1. Aurivillius-phase strontium bismuth tantalate in Cmc2₁, substitutional Se on the O site, substitutional site 8b, coordination number 1 with Ta ligands, mean bond length at the site 1.89 Å: r2SCAN with HSE06 band edges (remark: a further charge may be stable) highest stable charge state 6 e, lowest thermodynamically stable charge state 0.00 e
2. F-terminated bixbyite In₂O₃(111) (3.4 F nm⁻²), reaction In* + 3 F* + 2 NMe3(g) → In vacancy + InF3(NMe3)2(g) at a top In atom (originally bonded to 3 O and 3 F), periodic surface cell, 1.78 nm² in area: HSE06-D3(BJ)//r2SCAN+rVV10 (remark: not checked against measurements) overall reaction energy per atom removed 3.25 eV